Computed values

Task: estimate the GGA-PBE result for ScGa2AlO6 (Cm, monoclinic).
Answer: volume 11 Å³ per atom

Task: estimate the PBE+D3(BJ) result for a nanosheet of Si.
Answer: work function 4.8 eV

Task: estimate the GFN1-xTB (tight binding) result for Pd (R-3m).
Answer: lowest optical phonon at the zone centre (negative if imaginary) 51.67 cm⁻¹

Task: estimate the GGA-PBE result for K2PtBr4 (P4/mmm, tetragonal) (under biaxial strain of +2.4% in the (001) plane).
Answer: computed band gap 1.4 eV

Task: estimate the WC result for fluorite-type MgH2.
Answer: density of states within about 0.2 eV of the Fermi level 0.081 states/eV per atom and energy relative to the rutile structure 82.50 meV/atom

Q: What does optB88-vdW give for wurtzite MgTe (under biaxial strain of +1.5% in the (0001) plane)?
A: The hole mass (harmonic mean over directions) is 0.406 m_e, the energy relative to the unstrained cell is 3.024 meV/atom and the mean in-plane stress, positive in tension is 0.922 GPa.

Task: estimate the GGA-PBEsol result for Os2Si3 (Pbcn, orthorhombic) (biaxially strained by +3% in the (001) plane, cell otherwise fixed).
Answer: mean distance to the nearest neighbour 2.412 Å, shortest distance from Os to its first shell of neighbours 2.400 Å and longest distance from Os to its first shell of neighbours 3.143 Å

Task: estimate the MACE-MPA-0 (machine-learned potential) result for GaAlO3 (R3m, rhombohedral).
Answer: volume 10 Å³ per atom

Q: What does GGA-PBEsol give for HgNb2 (P63/mmc)?
A: The formation energy is 0.2 eV per atom.

Task: estimate the PET-OMat-S (machine-learned potential) result for Cd2Hg2S3Se (P3m1, trigonal) (remark: without LO-TO splitting).
Answer: highest zone-center phonon frequency 271 cm⁻¹

Q: What does GGA-PBEsol give for W2MoSi6 (C222, orthorhombic) ([100] axis strained uniaxially by +3%)?
A: The lattice constant a is 4.713 Å, the lattice constant b is 7.917 Å, the lattice constant c is 6.536 Å, the density is 8.608 g/cm³, the mean distance to the nearest neighbour is 2.549 Å and the shortest distance from Mo to its first shell of neighbours is 2.564 Å.

Task: estimate the GGA-PBE result for ordered Cd0.5Zn0.5P2 (F222, orthorhombic).
Answer: shear modulus (Hill average) 30.71 GPa, Young's modulus (Hill average) 76.78 GPa, Poisson's ratio (Hill average) 0.250, longitudinal speed of sound in a polycrystal 4.798 km/s and transverse speed of sound in a polycrystal 2.771 km/s

Task: estimate the PBE+U result for Fe3ReO6 (P2_1/c, monoclinic).
Answer: formation energy -1.7 eV per atom

Q: What does GGA-PBEsol give for WO3 (Pm-3m) (+1.5% biaxial strain in the (001) plane, other dimensions held)?
A: The energy relative to the unstrained cell is 12.70 meV/atom and the mean in-plane stress, positive in tension is 9.529 GPa.

Task: estimate the PBE+D3 result for Cu2InGaO4 (P-3m1, trigonal).
Answer: bulk modulus 132 GPa

Task: estimate the r2SCAN+D3(BJ) result for Cu2ZnSnO4 (P4mm, tetragonal) (at 2 GPa).
Answer: density of states within about 0.2 eV of the Fermi level 0.247 states/eV per atom